First-principles data

Crystal  Space group  Case  Functional  Remark  Result
α-cristobalite SiO2(101) with a single-silanol density of 4.9 nm⁻²  -  band of the antisymmetric C-H stretch of CH3 bonded to N (the lower in wavenumber of 2 such; 7 modes per cell) at the reacting site after the step Mg-O-H* + Hf(NMe2)4 → Mg-O-Hf(NMe2)3* + HNMe2 (earlier: MgCp2 binds at O-H and loses Cp as CpH, then H2O replaces the grafted group's Cp with OH, releasing CpH), cell area 1.6 nm²  rev-vdW-DF2  not checked against measurements; the product may have lower forms  surface-normal component of the infrared intensity per cell 69 km/mol
polar orthorhombic HfO2 (space group 29) with a cation-site Ce fraction of 12.5%  -  single-domain (001) epitaxial film at -2% in-plane biaxial strain, single Hf28Ce4O64 SQS, 1 ∥ long axis, 3 ∥ polarization defined relative to the fluorite phase  r2SCAN+rVV10  not checked against measurements  e33 piezoelectric coefficient -0.93 C/m2; e31 piezoelectric coefficient -0.75 C/m2; e32 piezoelectric coefficient -1.36 C/m2; e15 piezoelectric coefficient 0.04 C/m2; e24 piezoelectric coefficient 0.77 C/m2
ordered Ga0.125Al0.875N  Cm  Pt incorporated on the Ga sublattice, atomically ordered alloy  DD-RSH-CAM  -  minimum stable charge state -3 e
single Sb atom adsorbed on clean NiAl(110)  -  -  transition-state theory on r2SCAN+rVV10  this method missed its lab check on barriers  hop frequency per pathway in the second easiest direction at 25 °C 89 s⁻¹; hop frequency per pathway in the second easiest direction at 100 °C 10000 s⁻¹; hop frequency per pathway in the second easiest direction at 250 °C 2.4e+06 s⁻¹; hop frequency per pathway in the second easiest direction at 400 °C 4.9e+07 s⁻¹
monolayer ZrSSe on monolayer GaSe, S-Zr-Se from the bottom, in AbbA BaC stacking  -  stacking notation starts at the bottom, capitals mark anions, common in-plane lattice imposed on the layers  rev-vdW-DF2  not checked against measurements  valence band edge referenced to the upper vacuum level -6.052 eV; conduction band edge with respect to the vacuum level above the slab -5.365 eV
4H-carborundum  -  Ir incorporated on the Si sublattice, 4H polytype, charge 0, spin 1/2, on the hexagonal site of Si, about Cs symmetry, nucleus: C with 4 Si at 1.87 to 1.88 Å, 4.79 Å from the atom with the most spin  PBEsol on HSE06 geometries  -  ¹³C Fermi contact term a 12.0 MHz; ¹³C anisotropic hyperfine parameter b (A∥ = a + 2b) 1.40 MHz; atomic spin population (Voronoi partitioning) 0.015 electrons
Si on Hf's site near the interface of monoclinic HfO2(001) on amorphous SiO2  -  interface 1, 1.3 Å deep in monoclinic HfO2, 7 bonds to O  HSE06  one site in one model  net spin magnetic moment in charge state +1 1 Bohr magnetons; closest-neighbor bond length of the Si atom, to O, charge state +1 1.681 Å; IAO charge of the Si atom, charge state +1 1.69 e; peak single-atom spin from Hirshfeld population analysis, on O, in the +1 charge state 0.49 Bohr magnetons
hydrogenated amorphous silicon carbide (SiC:H) with 42% H (modelled as Si40C44H60)  -  reaction Si-CH3 + H2S → Si-SH + CH4 of one molecule with one Si-CH3 bond, at one 1.86 Å bond picked as typical, with the attacked Si bonded to 4 C, and the leaving C to 3 H and 1 Si at angles of 107°, 113° and 114° to the bond  r2SCAN on r2SCAN+rVV10 geometries  barely checked against measurements; the glass is a bond-switching model; probably about 0.2 eV too low, to judge by coupled cluster on molecules; the highest of 2 saddles  saddle-point energy (isolated molecule + pristine glass taken as zero) 2.97 eV; activation barrier ΔE‡ referenced to the molecule's most stable precursor state at the bond 2.61 eV
Ru(chd)(CO)3 adsorbed on Ru(10-15)  -  chd: 1,3-cyclohexadiene  r2SCAN+rVV10//rev-vdW-DF2  the same calculation in rev-vdW-DF2 missed its lab check on binding energies; some starts fell apart, so it may be short-lived  G_ads (harmonic), 10 Pa, 200 °C -3.59 eV; G_ads (harmonic), 10 Pa, 300 °C -3.27 eV; G_ads (harmonic), 10 Pa, 400 °C -2.96 eV
ordered Sc0.125Al0.875N  Cm  interstitial Au, atomically ordered alloy  DD-RSH-CAM  a lower state may be missing; spin-orbit coupling matters here, and is left out; less sure for a partly filled d or f shell; the carriers may be the host's own; a charge may not be stable; this method missed its lab check  (3+/+) transition level above the valence band 0.62 eV; (3+/+) transition level below the conduction band 5.38 eV
wurtzite ZnO  P63mc  N on O's site next to a vacancy of Zn, net spin 2 μB at charge +1 and 1 μB at charge 0, in a metastable form at charge +1  DD-r2SCAN  one charge is never the lowest (negative U); such values missed their lab check  vertical photoionisation energy for electron release from charge state 0 2.35 eV; classical (Franck-Condon) emission energy for radiative hole capture at charge 0 1.00 eV
diamond-cubic germanium  -  In-vacancy complex (In_{Ge}–v_{Ge}), at the measured lattice, charge -2, spin 1/2, about C2h symmetry, nucleus: Ge with 4 Ge at 2.44 to 2.46 Å, 2.46 Å from the atom with the most spin, mean of 4 alike  HSE06  probably depends on the cell's size; sensitive to the k-mesh  atomic spin population (Voronoi partitioning) 0.022 electrons; site-projected net spin of s character (PAW sphere) 0.001 electrons; PAW-sphere p spin population of the atom 0.012 electrons; d contribution to the site's PAW-sphere spin magnetisation 0.001 electrons
bare rutile SnO2(110)  -  ordered monolayer of the thiol C12H23F3S (R-SH → RS* + H*, R = 12,12,12-trifluorododecyl, H* on a surface anion), 4.66 molecules per nm², 2 per cell  optB88-vdW on rev-vdW-DF2 geometries  this kind of calculation missed its lab check; sensitive to the slab's thickness; such changes were mostly too negative; may be far off, as the layer closes the slab's gap  WF shift vs. uncoated substrate (flat-band vacuum-level step) -0.66 eV
cubic gallium monoarsenide  -  Zn-Li pair (Zn_{Ga}–Li_{i}), charge state 0, C_2v symmetry  PBEsol at r2SCAN's lattice  -  Li–As separation averaged over 4 neighbours of the defect's lithium atom (64-site supercell, single-k-point sampling) 2.501 Å
the reaction Al(CH2CHCH2)(N(CH3)2)2* → Al(CH2CHCH2)(N(CH3)2)* + N(CH3)2* on Al-terminated Ni2Al3(10-11)  -  -  optB88-vdW//rev-vdW-DF2  the same calculation in rev-vdW-DF2 missed its lab check  activation energy (E_a) relative to the adsorbed reactant state 0.68 eV; apparent activation energy relative to the gas-phase reactant -2.79 eV
OH/H-terminated Si(100)-(2×1) (one of each per dimer, all OH on the same side of the dimer row)  -  C atom (in a molecule with no bond to the surface; bonded to N and 2 C; C-N 1.37 Å, C-C 1.40 to 1.41 Å) of intact adsorbed benzotriazole, areal coverage of 0.85 per square nanometer  PBEsol ΔSCF on r2SCAN+rVV10 geometries  its lab check passed, but had no case like this; the surface is metastable, as it has a lower form  C 1s BE (vs. E_vac of the adsorbate-free surface, one-point calibration to experiment) 290.80 eV
β-gallium sesquioxide  -  Be-H pair (Be_{Ga}–H_{i}), energetically preferred configuration in each charge state  DD-r2SCAN  the supercell may bias an open shell's anisotropy; not checked against measurements  slope of defect formation energy vs. (001) biaxial tensile strain, charge state +1, Fermi level at VBM 23 meV/%; ∂E_form/∂ε for [100] uniaxial loading with free lateral relaxation, tensile strain positive, charge +1, Fermi energy at the VBM -39 meV/%
amorphous In-Ga-Zn oxide (In:Ga:Zn = 2:1:3)  -  H atom (of a hydroxyl; nearest O at 0.987 and 1.84 Å; its O has Ga at 2.02 Å (which has 6 O), Zn at 2.08 Å (4 O)) at interstitial H (charge +1; as a hydroxyl; nearest metals Zn at 2.3 Å, Ga at 2.5 Å, Ga at 2.6 Å, In at 2.6 Å and In at 2.9 Å)  LAK on r2SCAN geometries  such values missed their lab check, which had only other elements; a learned potential made the glass  ²H C_Q 0.224 MHz; η_Q 0.03
single Sc_Si substitutional defect in the first atomic layer of tetragonal MoSi2(110) with mixed Mo/Si termination  -  -  rev-vdW-DF2  this method missed its lab check on pure metals  formation energy of substitutional Sc on the Si site (referenced to the elemental solids) -0.46 eV; E_seg (vs. equivalent site 4.5 Å deep, negative when this site is preferred) -1.52 eV
niobium(III) nitride (NbN)  Fm-3m  compressed along the [110] axis, cell otherwise free to relax  r2SCAN  in r2SCAN the structure is unstable, or nearly so, even before it's strained  strain perpendicular to both the compression axis and [001] at 7% axial shortening 6.6 %; strain perpendicular to both the compression axis and [001] at 8% axial shortening 8.3 %
gas-phase formation of BH2Cl and SiH3Cl from BHCl2 and SiH4 via ligand exchange  -  -  PW6B95-D3(BJ)//ωB97X-D3(BJ)  not checked against measurements  enthalpy of reaction at 298 K 4.5 kJ/mol
C_O substitution in the TiN(001)/amorphous HfO2/TiN(001) sandwich  -  site coordinated to 2 Hf and 1 Ti, 2.3 Å from the electrode's surface plane at interface 1, 8.6×10¹³ cm⁻²  HSE06  one site in one model; includes another atom's leaving its site; includes a wider rearrangement of the stack; far spins add noise; not checked against measurements  defect formation energy with E_F fixed at the electrode's Fermi level and graphite and O2 molecules as reservoirs 4.58 eV
reaction Rh(hfac)* → Rh* + hfac* on Rh(100)  -  hfac: hexafluoroacetylacetonate  optB88-vdW//rev-vdW-DF2  the same calculation in rev-vdW-DF2 missed its lab check; a bond is so stretched that an adsorbate may be little more than its pieces  activation energy (E_a) relative to the adsorbed reactant state 0.32 eV
(001) superlattice composed of the perovskites BaTiO3 and BaZrO3  -  1 and 1 cation planes in turn, stress-free, space group Amm2, pseudocubic axes a ≤ b, single domain at 0 K and fixed strain  PBEsol  the same calculation in r2SCAN+rVV10 missed its lab check; the cell is polar, so this may be a frozen ferroelectric's response; its symmetry isn't settled  finite-field dielectric constant along the stacking direction between ±1 MV/cm 62.0; field-induced out-of-plane polarization at 1 MV/cm 5.40 μC/cm²; stored energy density U at 1 MV/cm along the stacking direction 2.67 J/cm³